Calculated properties

* TiS$_2$ (space group P-3m1, trigonal): optB88-vdW (remark: without LO-TO splitting) highest Γ-point phonon frequency 358 1/cm
* GaAl3As4 (space group Cm): PET-OMAD-S (machine-learned potential) V/N 22.9 Å³/atom
* PdNi3Ge4 (space group Pm), +3% uniaxial strain along [010]: PBE lattice constant a 5.447 Å, b-axis length 3.625 Å, lattice parameter c 5.907 Å, density ρ 8.159 g/cc, average nearest-neighbour interatomic distance 2.398 Å, minimum distance from Ni to its nearest neighbors 2.334 Å
* Ba$_2$ZrSnO$_6$ (space group P4/mmm, tetragonal), +1.2% (110) biaxial strain: PBEsol lattice constant a 5.873 Å, lattice parameter c 4.223 Å, density ρ 6.621 g/cc, average nearest-neighbour interatomic distance 2.248 Å, minimum distance from Zr to its nearest neighbors 2.067 Å, longest Zr–neighbour distance in the first coordination sphere 2.111 Å
* Hf$_2$Pt$_2$SSe$_7$ (space group P3m1, trigonal), +0.75% (0001) biaxial strain: PBE+D3(BJ) computed band gap 0.00 eV
* Sn$_3$S$_2$Se (space group P-3m1, trigonal): PBE ΔH$_f$ -0.49 eV atom⁻¹
* In$_2$SeS (space group R3m, rhombohedral), +1.12% shear, axes [1-100] and [0001]: SevenNet-l3i5+D3(BJ) (machine-learned potential) (remark: without LO-TO splitting) highest Γ-point phonon frequency 263 1/cm
* ZrHfC$_2$ (space group R-3m, rhombohedral), using the ZrTaC$_2$ cell parameters: PBEsol density of states within about 0.2 eV of the Fermi energy 0.145 states/eV per atom